First-principles data

Task: estimate the rev-vdW-DF2 result for SiH3Cl* → SiH3* + Cl* on Si-terminated RhSi(011) (MnP type, b < a < c) with 10.1 F nm⁻² preadsorbed (supercell area of 1.58 nm²) (remark: this method missed its lab check on clean surfaces' barriers; the surface itself rearranges; the layer rearranges into a lower form than its reference; an adsorbed state may be short-lived; the layer has a lower arrangement that the search missed; the barrier may be too high, as the path starts above the reactants' lowest state; counts from the reactant's rearranged layer; the top may be too high, as its layer is in a higher form than the reactant's; may include a further rebuilding of the surface; a lower path, on which other bonds change too, may exist; DFT didn't follow the whole path).
Answer: activation barrier from the adsorbed reactant 3.40 eV